Simulation summary

Within r2SCAN, Sr2IrAu3Ga4 in P-4m2 is found to have a formation energy per atom of -0.61 eV/atom.
Within r2SCAN, V6PdGa in Pm-3 is found to have a formation energy per atom of -0.20 eV/atom.
HfMn in Pm-3m was studied in r2SCAN, where its formation energy per atom equals 0.00 eV/atom.
Within r2SCAN, AgGaAl2 in R-3m is found to have a formation energy per atom of 0.02 eV/atom.
Within r2SCAN+rVV10, hexagonal zinc thioindate in P6_3mc is found to have a formation energy per atom of -0.76 eV/atom.
La4CTe2S in P2/m was studied in r2SCAN+rVV10, where its formation energy per atom equals -1.60 eV/atom.
Y3Pt2Sn4 in C2/m was studied in r2SCAN, where its formation energy per atom equals -0.85 eV/atom.
La6ZnBi2 in P-62m was studied in r2SCAN+rVV10, where its formation energy per atom equals -0.68 eV/atom.
Sr2CaMnO6 in Pm was studied in r2SCAN+U, where its formation energy per atom equals -2.46 eV/atom.
Within r2SCAN, Ni3VTe2Se2 in Cmm2 is found to have a formation energy per atom of -0.39 eV/atom.
Sc3RuSi3 in C2/m was studied in r2SCAN, where its formation energy per atom equals -0.91 eV/atom.
NiAl2Si in P-3m1 was studied in r2SCAN, where its formation energy per atom equals -0.31 eV/atom.
Rb2LiLaCl6 in Fm-3m was studied in r2SCAN+rVV10, where its formation energy per atom equals -2.46 eV/atom.
Tl2NiMn2O6 in R-3 was studied in r2SCAN+U+rVV10, where its formation energy per atom equals -1.46 eV/atom.
Within r2SCAN+rVV10, BaAuScSe3 in P21/m is found to have a formation energy per atom of -1.62 eV/atom.
P2O3F4 (difluorophosphoric anhydride) in Pcca was studied in r2SCAN+rVV10, where its formation energy per atom equals -2.54 eV/atom.